Calculated properties

3C-SiC in F-43m, P on Si's site next to a vacancy of Si, 3C polytype, charge -1, Cs symmetry, local vibrational mode: the highest of 3, mainly a stretch of C-P | PBEsol at r2SCAN's lattice (remark: may lie within the host's longitudinal optical band) | harmonic vibrational wavenumber 979 cm-1
amorphous InGaZnO4 surface carrying 6.9 × 10¹⁴ OH/cm², band of the antisymmetric C-H stretch of CH3 bonded to C (mixed with the antisymmetric C-H stretch of CH2 bonded to C and Zn; 3 modes per cell) at the reacting site after the step O-H* + ZnEt2 → O-ZnEt* + C2H6, simulation cell of 1.2 nm² | GGA-PBEsol (remark: such values missed their lab check in r2SCAN+rVV10; one small patch, and a learned potential made the glass; the product may have lower forms) | harmonic vibrational frequency (intensity-weighted average) 2999 cm-1